LDA gives In2GaAlSb3As (Pm) a density of 5.420 g/cm³, a mean distance to the nearest neighbour of 2.610 Å, a lattice constant a of 7.554 Å, a lattice constant b of 4.357 Å, a lattice constant c of 14.49 Å and a β of the conventional cell of 100.0 °.